Q: What does SevenNet-l3i5 (machine-learned potential) give for InAlO3 (No. 161)?
A: The Hill-averaged shear modulus G_H is 91.94 GPa, the E_VRH is 233.1 GPa, the stiffness matrix element C11 is 346.6 GPa, the stiffness matrix element C12 is 144.8 GPa, the stiffness matrix element C13 is 82.47 GPa and the stiffness matrix element C33 is 238.8 GPa.

Task: estimate the PET-OMat-S (machine-learned potential) result for Li6Sb2Se5S (No. 1).
Answer: Hill-averaged shear modulus G_H 16.99 GPa, E_VRH 40.62 GPa, ω_max(Γ) of the simulation cell 342.1 cm⁻¹, E_mix (ref. Li3SbS3 and Li3SbSe3, both R-3) 1.973 meV atom⁻¹, ν_VRH 0.195 and longitudinal wave velocity of the polycrystalline aggregate 3.496 km/s

Q: What does PET-OMat-S (machine-learned potential) give for NiCuAl3 (P3m1)?
A: The Hill-averaged shear modulus G_H is 78.20 GPa, the E_VRH is 192.6 GPa, the stiffness matrix element C11 is 220.9 GPa, the stiffness matrix element C12 is 77.07 GPa, the stiffness matrix element C13 is 51.94 GPa and the stiffness matrix element C33 is 273.5 GPa.

Task: estimate the PET-OMat-S (machine-learned potential) result for Zr2GeSi3N8 (No. 166).
Answer: Hill-averaged shear modulus G_H 67.12 GPa, E_VRH 183.4 GPa, stiffness matrix element C11 319.9 GPa, stiffness matrix element C12 224.0 GPa, stiffness matrix element C13 135.7 GPa and stiffness matrix element C33 429.2 GPa

Task: estimate the SevenNet-l3i5 (machine-learned potential) result for CrMnAs2 (No. 26).
Answer: Hill-averaged shear modulus G_H 53.62 GPa and E_VRH 136.1 GPa

Q: What does Stillinger-Weber (force field) give for CdHgSSe (No. 156)?
A: The Hill-averaged shear modulus G_H is 27.85 GPa, the E_VRH is 72.25 GPa, the stiffness matrix element C11 is 99.77 GPa, the stiffness matrix element C12 is 42.68 GPa, the stiffness matrix element C13 is 36.99 GPa and the stiffness matrix element C33 is 101.1 GPa.

Task: estimate the MACE-MPA-0 (machine-learned potential) result for Li3AlGa2O6 (No. 12).
Answer: Hill-averaged shear modulus G_H 87.62 GPa, E_VRH 217.0 GPa, ω_max(Γ) of the simulation cell 590.8 cm⁻¹, E_mix (ref. LiGaO2 and LiAlO2, both R-3m) 2.358 meV atom⁻¹, ν_VRH 0.238 and longitudinal wave velocity of the polycrystalline aggregate 7.582 km/s

Task: estimate the MACE-MPA-0 (machine-learned potential) result for CoPdNiSi6 (No. 44).
Answer: Hill-averaged shear modulus G_H 32.15 GPa, E_VRH 90.25 GPa, ν_VRH 0.404, longitudinal wave velocity of the polycrystalline aggregate 6.229 km/s, speed of sound (shear waves, polycrystal) 2.506 km/s and Debye temperature from elastic constants 349.4 K